{"compound": "Sr2HfZrO6", "space_group": "Fm-3m", "method": "DFT-PBEsol", "electron effective mass [m_e]": 0.48}
{"compound": "Cu2HgSiSe4", "space_group": "I-4", "system": "P = 2 GPa", "method": "DFT-PBEsol", "lattice constant a [Å]": 5.555, "lattice constant c [Å]": 11.15, "density [g/cm³]": 6.480, "mean distance to the nearest neighbour [Å]": 2.361, "shortest distance from Se to its first shell of neighbours [Å]": 2.307, "longest distance from Se to its first shell of neighbours [Å]": 2.612, "expt.": "Cu2HgSiSe4 (wurtz-stannite, Pmn21) at ambient pressure: density 6.248 g/cm³ (300 K, X-ray)"}